When Hf₄CN₂ in P1, #1 (75% unlike-species pairs, P1 ordering) is calculated with optPBE-vdW (remark: doubtful: it includes the strain energy of another functional's geometry), the energy relative to the C2/m order is -19.81 meV/atom.
When Cu₄AlInS₆ in Cm, #8 (-1% uniaxial strain parallel to [001]) is calculated with CHGNet 0.3.0 (machine-learned potential), the energy relative to the unstrained cell is 0.291 meV/atom and the uniaxial stress, positive in tension is -0.442 GPa.
When BaLaPt in P4/nmm, #129 is calculated with PBEsol, the bulk modulus is 40 GPa.
We ran LAK on Mo3W3Si2 in R32 (+1% biaxial strain in the (0001) plane) and found that its calculated band gap is 0.0 eV.
We ran MS-B86bl on Ti₄RuRh in P4/mmm, #123 (remark: doubtful: the cell isn't fully relaxed) and found that its volume is 15 Å³ per atom.
We ran SCAN+rVV10 on UAgSn in P6₃/mmc, #194 and found that its volume is 21 Å³ per atom.
We ran v2-sregTM on Ca₂Sc₃Se₆ in C2/m, #12 and found that its calculated band gap is 0.0 eV.
When Ni₇Ga in I4/mmm, #139 (in the unit cell of Fe₇Ga) is calculated with BLYP, the net moment is 0.3 μB per atom.